crystal	symmetry	system	method	remark	result
C	Fd-3m	recoiling C atom, bonded to 4 C, 184-atom cell at 0 K, kicked along [-1 -0.32 -0.49], 54° from pointing at a bonded neighbour, on a line that passes 0.4 Å from the C atom 2.9 Å ahead, one trajectory after a recoil of 42.8 eV	HSE06 on r²SCAN geometries	not checked against measurements; run without spin, though a magnetic state lies lower	stored defect energy after relaxation 21.40 eV
Ta2O5 (amorphous)	-	reaction Ta-O + H2O → Ta-OH + H-O of one molecule with one Ta-O bond, TS, one representative site with initial d(Ta–O) = 1.81 Å and ∠Ta–O–Ta = 141°, attacked Ta neighbors 5 O, leaving O neighbors 2 Ta	r²SCAN+rVV10	a learned potential made the glass; the attacked bond doesn't fully break	atoms-in-molecules (AIM) charge on the Ta undergoing attack 2.96 e; q_Bader(leaving O) -1.23 e; Bader charge on the O atom of the molecule -1.28 e; net Bader charge on the transferring H 0.62 e
CH2NH adsorbed on Al-terminated γ-TiAl(110)	-	-	r²SCAN+rVV10//rev-vdW-DF2	the same calculation in rev-vdW-DF2 missed its lab check on binding energies; the slab's lower magnetic state isn't used	harmonic free energy of adsorption at 10 Pa and 200 °C -0.44 eV; harmonic free energy of adsorption at 10 Pa and 300 °C -0.16 eV; harmonic free energy of adsorption at 10 Pa and 400 °C 0.11 eV
isolated neutral P–Cs atom pair	-	phosphorus projectile, cesium target at rest, energies in the laboratory system, classical scattering by the repulsive branch of the lowest state identified	scalar-relativistic r²SCAN	not checked against measurements	stopping cross section due to elastic nuclear collisions at 123 eV 179 eV Å²; stopping cross section due to elastic nuclear collisions at 370 eV 311 eV Å²; stopping cross section due to elastic nuclear collisions at 1233 eV 506 eV Å²; stopping cross section due to elastic nuclear collisions at 3699 eV 718 eV Å²
clean Ru(0001) surface	-	tetrakis(ethylmethylamido)hafnium adsorbed on a full inhibitor layer of (dimethylamino)trimethylsilane (bound by SiMe3(NMe2) → SiC5H14N* + ½ H2; 1.9 per nm²), supercell area of 1.57 nm²	rev-vdW-DF2//r²SCAN+rVV10	not checked against measurements	adsorption energy for molecular (undissociated) adsorption, negative if favourable -0.61 eV
gaseous Zr(SiCl3)Cl3	-	name: trichloro(trichlorosilyl)zirconium	binary-encounter-Bethe (BEB) theory on Hartree-Fock orbitals with an ωB97M-V threshold	not checked against measurements; Hartree-Fock's electronic state may differ from DFT's	maximum total electron-impact ionization cross section 23.6 Å²; electron energy at the ionization cross section maximum 72 eV
AlRu	Pm-3m	Ni occupying the Ru site at the (110) glide plane, sheared to the top of the [001] slip barrier,	PBEsol on r²SCAN geometries	not checked against measurements; the reference site may not be converged; the straight path's top, though a path that relaxes sideways is lower	E_seg at the site nearest the fault plane, negative for binding 0.214 eV; E_seg at the most stable site near the fault, negative for binding 0.001 eV
a-SiO2 (4.1 OH/nm²)	-	reaction [C5H13O2Si]* + Mo(PhEt)2 → [C5H13O2Si]Mo(PhEt)* + PhEt (Mo(PhEt)2 = bis(ethylbenzene)molybdenum) at a full inhibitor layer of trimethoxy(propyl)silane (bound by Si(nPr)(OMe)3 + H* → SiC5H13O2* + CH4O; 2.8 per nm²), less one molecule per cell,, supercell area of 1.45 nm²	r²SCAN+rVV10	not checked against measurements; one patch of a glass that a learned potential made; the slab has a lower form	overall reaction energy, separated reactants to separated products 1.96 eV
gaseous ScCl2(NHMe)	-	name: dichloro(methylamido)scandium	ωB97M-V//ωB97X-D3(BJ)	-	E(cation, optimized) − E(cation, neutral geometry) -0.68 eV; anion relaxation energy (E_relaxed − E_neutral geometry) -0.23 eV
surface reaction Co(CH2CHCH2)_ads → Co(CH2CHCH)_ads + H_ads on CoSi(100), Co/Si termination	-	-	RPBE//rev-vdW-DF2	this method puts whole depositions too far uphill	ΔrE for separately adsorbed species 0.56 eV
substitutional N at the O site in amorphous InGaZnO4	-	O site with d(O–Ga) = 1.89 Å, d(O–Zn) = 1.95 Å, d(O–In) = 2.12 Å in the defect-free cell	DD-PBE0	a learned potential made the glass; not checked against measurements, and a related check on crystals missed; one site in one model; includes a lasting rearrangement of the glass	charge-state transition level (+/-) under the CBM 1.33 eV; charge-state transition level (+/-) referenced to the VBM 2.01 eV
4-atom Ag cluster on bare Ta-terminated θ-TaN(0001)	-	most stable configuration found, no reaction with the surface	GGA-PBEsol	the same calculation in r2SCAN+rVV10 missed its lab check	Eb = [n E_adatom/slab − E_cluster/slab − (n − 1) E_slab]/n 0.07 eV; detachment energy of one atom to an isolated adatom 0.13 eV; energy per atom relative to the bulk metal -0.39 eV; Eb = (E_slab + n E_atom − E_cluster/slab)/n 3.48 eV; dissociation energy into adsorbed 2-atom and 2-atom clusters 0.22 eV
Si–N bond rupture upon H2SO4 attack on the silicon nitride model compound Si(NH2)3-NHSiH3 in aqueous media	-	reactants plus 3 explicit H2O, preformed etchant complex conc. 1 M, associative mechanism	PBE0-D3(BJ)/SMD//B3LYP-D4	this method missed its lab check; probably overstates the barrier, as another protonated group would leave first; ωB97M-V's Si-N barriers are far below those from measured etch rates	effective activation Gibbs energy at 25 °C (maximum rise above the lowest preceding minimum, reactants included) 59.2 kJ mol⁻¹; log10 k (Eyring, per bond, k in s⁻¹, 25 °C, 1 M preassociated etchant) 2.4
aqueous conversion of [Sn(C2H3O2)(OH)3(H2O)2] (distorted octahedral, singlet, ligand bound by 1 carboxyl O) to [Sn(C2H4O2)(OH)4] (trigonal bipyramidal, singlet, ligand bound by 1 carboxyl O, protonated at carboxyl O)	-	balanced by liquid water; ligand, in any protonation state: acetate	LC-ωPBE-D3(BJ)/SMD//B3LYP-D4 with no outer waters	not checked against measurements	standard Gibbs energy difference (products − reactants) at 25 °C 9.5 kJ mol⁻¹
a-HfO2 (6.7 OH/nm²)	-	reaction O-H* + HfCl4 → O-HfCl3* + HCl at a full inhibitor layer of trimethoxy(propyl)silane (bound by Si(nPr)(OMe)3 + H* → SiC5H13O2* + CH4O; 2.5 per nm²), less one molecule per cell,, supercell area 1.19 nm², p_gas = 10 Pa	transition-state theory on optB88-vdW//r²SCAN+rVV10	not checked against measurements; one patch of a glass that a learned potential made; with estimated vibrations	Arrhenius parameter Ea for the rate constant from the adsorbed state at 250 °C 0.77 eV; common logarithm of the forward reaction rate coefficient (per second, from the adsorbed state) at 250 °C 5.7; log10 of the backward rate constant (s⁻¹) at 250 °C 7.0; EA (Arrhenius) for volatile product desorption at 250 °C 0.38 eV; 250 °C desorption rate constant of the gaseous product, as log10(k/s⁻¹) 10.5; log10 of the reaction probability at 250 °C 0.0
1.5×10²¹ cm⁻³ B-doped Si3Ge (P-4m2 host, Ge-site dopant fraction 12.5%)	-	ordered alloy, neutral dopants in a periodic supercell, undoped r2SCAN lattice parameters, without SOC	HSE06 on r²SCAN geometries	this method missed its lab check	hole effective mass from the plasma frequency 0.376 m_0; bare plasma energy 2.35 eV